Simulation summary

Crystal, Space group, Theory, Surface energy [J/m²]
KMgSbTe3 (10-1) surface, P21/m, r2SCAN+rVV10, 0.27
ZrTa3B4 (111) surface, Pmm2, DFT (r2SCAN), 3.11